Simulation summary

At the MACE-MPA-0+D3(BJ) (machine-learned potential) level, the (10-10) surface plane of 2H-SiC (H-terminated 5.3 Å slab) shows a surface energy referenced to the bulk and molecular H$_2$ of -0.117 J/m². According to DFT (PBEsol), the (001) surface of diamond cubic Si (Fd-3m) (10.9 Å film, hydrogen-capped) has a surface energy referenced to the bulk and molecular H$_2$ of 0.487 J/m².